Simulation summary

beta-SiC, defect pair of an aluminum dopant on a silicon site and interstitial hydrogen, lowest-energy configuration for each charge state; DFT (r2SCAN) (remark: not checked against measurements); algebraically smallest eigenvalue of Pij, the elastic dipole tensor, in the 0 charge state (positive if the crystal expands): 3.8 eV; intermediate eigenvalue of the elastic dipole tensor in charge state 0 (positive for lattice expansion): 9.9 eV; elastic dipole tensor, max. principal value (q = 0, > 0 for expansion): 12.0 eV